| Formula | Symmetry | System | Theory | Result |
|---|---|---|---|---|
| C$_{26}$H$_{36}$N$_2$O$_{12}$Zn$_3$ | P$\bar{1}$ | - | r2SCAN+rVV10 | energy above the hull (EAH) 108 meV atom⁻¹; cohesion energy 4.69 eV atom⁻¹; ρ$_{calc}$ 1.76 g/cc |
| NaBiMnCl$_6$ | P$\bar{3}$1c | - | r2SCAN+U+rVV10 | DOS-weighted average of E − E$_{VBM}$ over occupied Cl 3p states -2.00 eV |
| Ca$_4$PNSe | Cmcm | - | r2SCAN+SOC | valence-band spin splitting 0.00 meV; linear spin-splitting coefficient for holes 0.00 eV Å; conduction band spin-splitting energy 0.00 meV; CB spin-splitting coefficient α 0.00 eV Å |
| Mg$_2$In$_2$Ga$_{15}$ | R$\bar{3}$m | - | r2SCAN | hyperbolic spectral bandwidth Δ(ħω) 0.00 eV; interband ε$_2$ averaged over 800–2500 nm 102 |
| W7MoSe16 | P-6m2 | - | r2SCAN+rVV10 | stiffness matrix element C$_{11}$ 201 GPa; stiffness matrix element C$_{12}$ 42.9 GPa; stiffness matrix element C$_{13}$ 11.1 GPa; stiffness matrix element C$_{33}$ 48.3 GPa; stiffness matrix element C$_{44}$ 16.0 GPa |
| HfTiAu$_4$ | P4/mmm | - | r2SCAN | E$_{form}$ -0.54 eV atom⁻¹ |
| Yb$_3$Re$_2$O$_{10}$ | C2/m | - | r2SCAN | total magnetic moment per atom 0.13 Bohr magnetons per atom |
| HfTiZnC | R3m | - | r2SCAN | 5d orbital population per Hf atom (occupied states) 3.2; hafnium 5d band centre (filled states only, Fermi level at zero) -2.72 eV; 3d orbital population per Ti atom (occupied states) 2.9; titanium 3d band centre (filled states only, Fermi level at zero) -2.18 eV; 3d orbital population per Zn atom (occupied states) 9.9; zinc 3d band centre (filled states only, Fermi level at zero) -7.18 eV |
| Ti$_6$Ir$_5$Cu | Cmmm | - | r2SCAN | bulk modulus B$_0$ 225 GPa |
| HfTi3Fe4 | P4/mmm | - | r2SCAN | interband imaginary permittivity ε″ at 3 eV 33; interband imaginary permittivity ε″ at 5 eV 12 |
| Ag$_2$SnTe$_2$ | C2/c | - | r2SCAN+rVV10 | 4d orbital population per Ag atom (occupied states) 9.8; DOS-weighted average of E − E$_{VBM}$ over occupied Ag 4d states -4.85 eV; 5s orbital population per Sn atom (occupied states) 1.9; DOS-weighted average of E − E$_{VBM}$ over occupied Sn 5s states -6.45 eV; 5p orbital population per Sn atom (occupied states) 2.0; 5s orbital population per Te atom (occupied states) 1.8 |
| SrPt$_2$AlSn | P2$_1$/m | tin-119 Mössbauer spectra | r2SCAN | Sn Mössbauer shift δ (w.r.t. CaSnO$_3$ or SnO$_2$) 1.69 mm/s; quadrupole splitting ΔE$_Q$ of Sn -0.12 mm/s; V$_{zz}$(Sn) 1.45 ×10²¹ V/m²; tin electric field gradient (EFG) asymmetry parameter 0.21 |